DFT results

AlHf2C MAX phase / r2SCAN / bulk modulus B 145 GPa